At the r2SCAN+rVV10 level, RbTcCl5 (#15) shows a volume of 27.8 Å³/atom.
At the PBEsol level, TlAuSe (#63) shows a volume of 27.9 Å³/atom.